Computed values

tetragonal strontium titanium oxide, Ag on the Ti site (Ag<sub>Ti</sub>), charge -2, spin 1/2, about Ci symmetry, nucleus: Ti with 6 O at 1.84 to 2.01 Å, 3.89 Å from the atom with the most spin, mean of 2 alike
functional: r²SCAN on HSE06 geometries
remark: hardly checked against measurements for such a metal; some of the distortion may be the host's own; in a test radical the isotropic part was over 25% off the all-electron value
⁴⁷Ti isotropic hyperfine coupling constant: -11.8 MHz
dipolar hyperfine constant T for ⁴⁷Ti (A∥ = a<sub>iso</sub> + 2T): -1.79 MHz

rutile (titania), Tc on the Ti site (Tc<sub>Ti</sub>), charge 0, spin 3/2, about D2h symmetry, nucleus: Ti with 6 O at 1.93 to 2.00 Å, 2.98 Å from the atom with the most spin, mean of 2 alike
functional: r²SCAN on HSE06 geometries
remark: hardly checked against measurements for such a metal; in a test radical the isotropic part was over 25% off the all-electron value
⁴⁷Ti isotropic hyperfine coupling constant: -2.79 MHz
dipolar hyperfine constant T for ⁴⁷Ti (A∥ = a<sub>iso</sub> + 2T): -0.15 MHz